First-principles data

| Crystal | Space group | Theory | Result |
|---|---|---|---|
| Y2NiP | Amm2 | r²SCAN | states at the Fermi level 0.63 per eV per atom |
| HgO2Pt | #166 | r²SCAN | interband ε2 (0.5 eV) 21; interband ε2 (0.75 eV) 35; interband ε2 (1 eV) 42; interband ε2 (1.25 eV) 20; interband ε2 (1.5 eV) 12; interband ε2 (2 eV) 6.7 |
| AuBrCl2Rb | #12 | r2SCAN+rVV10 shifted to the HSE06 gap | refractive index at long wavelengths 2.58; electronic permittivity 6.65; birefringence at long wavelengths 1.006; birefringence at 589 nm 0.331; onset of direct absorption at 1 per μm 1.23 eV; calculated onset above band gap 0.09 eV |
| C18H8N4Se2Te2 | #2 | r2SCAN+rVV10 | interband ε2 (0.5 eV) 2.5; interband ε2 (0.75 eV) 0.80; interband ε2 (1 eV) 0.55; interband ε2 (1.25 eV) 1.2; interband ε2 (1.5 eV) 7.6; interband ε2 (2 eV) 1.2 |
| Ca2Pt6Ge3 | P-62m | r²SCAN | states at Fermi level with spin-orbit coupling 0.38 per eV per atom |
| Au3Ca8Rh2 | #65 | r²SCAN | absorption of a small sphere in water (400 to 700 nm) 34 μm²/μm³; absorption of a small sphere in water (700 to 1350 nm) 5.4 μm²/μm³ |
| Ga2HfPd | #63 | r²SCAN | interband ε2 (3 eV) 15; interband ε2 (5 eV) 13 |
| La5Al4Br4 | I4/mcm | r2SCAN+rVV10 | plasma frequency 1.69 eV; rms Fermi velocity 2.42 ×10⁵ m/s; resistivity times mean free path 48.3 ×10⁻¹⁶ Ω m²; lowest plasma frequency 1.45 eV; highest plasma frequency 1.80 eV; resistivity times mean free path along best axis 46.4 ×10⁻¹⁶ Ω m² |
| Al5Zn4 | #139 | r²SCAN | unscreened plasma energy of free electrons 11.04 eV; least unscreened plasma energy over polarisations 10.83 eV; lowest plasmon 14.74 eV; plasmonic quality −ε1/ε2 at 633 nm 0.50; sunlight absorbed by an opaque piece 12 %; daylight through a 10 nm film 7 % |
| Na2LiScCl6 | R3 | r²SCAN | formation energy -2.23 eV per atom |
| AuCa2NSr | #123 | r²SCAN | bulk modulus 54 GPa |
| Ta2MoO6 | P42/mnm | r2SCAN+U | electron density of states mass 1.7 m_e; effective density of conduction states at 300 K 5.7e+19 per cm³; distance to the next conduction band of its spin 0.66 eV; hole mass 1.7 m_e; hole density of states mass 7.1 m_e; effective density of valence states at 300 K 4.7e+20 per cm³ |